Simulation summary

InSeS [P21/c] was studied in HSE06 with spin-orbit coupling where it matters, averaged at 300 K, where its average hole effective mass (HSE06) equals 1.08 m_0.